HSE06 ΔSCF on r²SCAN+rVV10 geometries gives a C atom (in C2H3Cl2HfO2; bonded to 2 O and C) of the adsorbed product of the step O-HfCl3* + AcOH → O-HfCl2(OAc)* + HCl (earlier: HfCl4 binds at O-H and loses Cl as HCl) on SiO2(101) (α-cristobalite, single SiOH: 4.9 nm⁻²) (adsorbed at a surface density of 0.61 × 10¹⁴ per cm²) (remark: not checked against measurements; the product may have lower forms; less sure, as electrons probably drifted into a level that the hole pulls down) a core-level C 1s binding-energy shift (relative to C bonded to 2 O and C in gaseous AcOH) of -0.18 eV. r²SCAN ΔSCF on r²SCAN+rVV10 geometries gives a C atom (in C3H9OSi; bonded to 3 H and Si; one of 3 alike) of reacted SiMe3(OH) (split into C3H9OSi (on Zr) and H (on O)) on clean (-111)-oriented monoclinic ZrO2 surface (adsorbed at a surface density of 0.75 × 10¹⁴ per cm²) (remark: not checked against measurements; other products may be lower) a core-level C 1s binding-energy shift (relative to C bonded to 3 H and Si in gaseous SiMe3(OH)) of -0.69 eV, an initial-state part of the C 1s shift (relative to C bonded to 3 H and Si in gaseous SiMe3(OH)) of 0.25 eV and a final-state (screening) part of the C 1s shift (relative to C bonded to 3 H and Si in gaseous SiMe3(OH)) of -0.94 eV.